DFT results

Compound	Symmetry	Theory	Result
Bi4InSbTe9	Cm	MACE-MPA-0+D3(BJ) (machine-learned potential)	shear modulus (VRH average) 16.57 GPa; isotropic Young's modulus in the Voigt–Reuss–Hill (VRH) scheme 43.21 GPa
HfZrGe2O8	I-4	SevenNet-0 (machine-learned potential)	shear modulus (VRH average) 79.64 GPa; isotropic Young's modulus in the Voigt–Reuss–Hill (VRH) scheme 211.9 GPa; elastic stiffness coefficient c11 365.5 GPa; elastic stiffness coefficient c12 164.3 GPa; elastic stiffness coefficient c13 134.2 GPa; elastic stiffness coefficient c33 296.4 GPa
Mg2Ag5	C2/m	MACE-MPA-0 (machine-learned potential)	shear modulus (VRH average) 24.52 GPa; isotropic Young's modulus in the Voigt–Reuss–Hill (VRH) scheme 65.82 GPa; Poisson's ratio (Voigt–Reuss–Hill average) 0.342; polycrystalline longitudinal sound velocity 3.651 km s⁻¹; speed of sound (shear waves, polycrystal) 1.788 km s⁻¹; Debye temperature from elastic wave velocities 227.3 K
Mg2CdZnO4	Amm2	DFT-PBE	shear modulus (VRH average) 30.13 GPa; isotropic Young's modulus in the Voigt–Reuss–Hill (VRH) scheme 82.31 GPa; Poisson's ratio (Voigt–Reuss–Hill average) 0.366; polycrystalline longitudinal sound velocity 5.737 km s⁻¹; speed of sound (shear waves, polycrystal) 2.638 km s⁻¹
Hf3Ti3Mo2N4	C2	PET-OMAD-S (machine-learned potential)	shear modulus (VRH average) 84.07 GPa; isotropic Young's modulus in the Voigt–Reuss–Hill (VRH) scheme 219.2 GPa; highest zone-center phonon frequency of the computed cell 650.9 cm⁻¹; mixing energy relative to Ti3MoN2 and Hf3MoN2 in the Imm2 structure 17.27 meV per atom; Poisson's ratio (Voigt–Reuss–Hill average) 0.304; polycrystalline longitudinal sound velocity 5.556 km s⁻¹
Mg4GeSiO8	Ima2	MACE-MPA-0 (machine-learned potential)	shear modulus (VRH average) 94.66 GPa; isotropic Young's modulus in the Voigt–Reuss–Hill (VRH) scheme 234.2 GPa
Y4NiPt3Sb4	P-43m	SevenNet-l3i5 (machine-learned potential)	shear modulus (VRH average) 36.53 GPa; isotropic Young's modulus in the Voigt–Reuss–Hill (VRH) scheme 97.26 GPa; highest zone-center phonon frequency of the computed cell 179.7 cm⁻¹; mixing energy relative to YNiSb and YPtSb in the F-43m structure -2.682 meV per atom; Poisson's ratio (Voigt–Reuss–Hill average) 0.331; polycrystalline longitudinal sound velocity 4.073 km s⁻¹
Li2Ga2AlGe	P1	PET-OMat-S (machine-learned potential)	shear modulus (VRH average) 21.16 GPa; isotropic Young's modulus in the Voigt–Reuss–Hill (VRH) scheme 55.36 GPa; Poisson's ratio (Voigt–Reuss–Hill average) 0.308; polycrystalline longitudinal sound velocity 4.409 km s⁻¹; speed of sound (shear waves, polycrystal) 2.323 km s⁻¹; Debye temperature from elastic wave velocities 295.9 K
CaSn3SeS3	P4/mmm	DFT-r2SCAN	shear modulus (VRH average) 31.78 GPa; isotropic Young's modulus in the Voigt–Reuss–Hill (VRH) scheme 80.51 GPa; highest zone-center phonon frequency of the computed cell 216.8 cm⁻¹; mixing energy relative to CaSn3Se4 and CaSn3S4 in the Pm-3m structure 12.86 meV per atom
Ca6As3BrCl2	P31m	DFT-PBEsol	shear modulus (VRH average) 8.99 GPa; isotropic Young's modulus in the Voigt–Reuss–Hill (VRH) scheme 24.87 GPa; highest zone-center phonon frequency of the computed cell 246.0 cm⁻¹; mixing energy relative to Ca2AsCl and Ca2AsBr in the P3m1 structure 2.035 meV per atom; Poisson's ratio (Voigt–Reuss–Hill average) 0.384
WV3O8	Pmm2	PET-OMat-S (machine-learned potential)	shear modulus (VRH average) 29.30 GPa; isotropic Young's modulus in the Voigt–Reuss–Hill (VRH) scheme 80.29 GPa; Poisson's ratio (Voigt–Reuss–Hill average) 0.370
Cd8Te3SSe4	R3m	PET-OMat-S (machine-learned potential)	shear modulus (VRH average) 13.66 GPa; isotropic Young's modulus in the Voigt–Reuss–Hill (VRH) scheme 36.81 GPa; elastic stiffness coefficient c11 62.94 GPa; elastic stiffness coefficient c12 31.10 GPa; elastic stiffness coefficient c13 26.82 GPa; elastic stiffness coefficient c33 66.13 GPa